First-principles data

| compound | space group | system | method | remark | principal ⁷⁵As hyperfine value (smallest in size) [MHz] | principal ⁷⁵As hyperfine value (middle in size) [MHz] | principal ⁷⁵As hyperfine value (largest in size) [MHz] |
|---|---|---|---|---|---|---|---|
| zinc-blende GaAs | F-43m | B on Ga's site next to a vacancy of Ga, charge 0, spin 3/2, about Cs symmetry, nucleus: As with 3 Ga at 2.46 Å, 3.89 Å from the atom with the most spin, mean of 2 alike | HSE | the ground state is unsure; the isotropic part lacks core polarization; in a test radical the isotropic part was over 25% off the all-electron value | 120 | 120 | 234 |
| alpha-quartz SiO2 | - | Hf_Si–As_Si, charge 0, spin 1/2, about C1 symmetry, nucleus: As with 4 O at 1.72 to 1.86 Å, part of the defect and with the most spin | HSE | this charge is never the stable one; the isotropic part lacks core polarization; in a test radical the isotropic part was over 25% off the all-electron value | 3904 | 3942 | 4238 |